DFT results

Q: What does HSE06 hybrid DFT give for AuCuLu2 (space group Fm-3m, cubic) (on the lattice of Y2CuAu)?
A: The calculated band gap is 0.00 eV.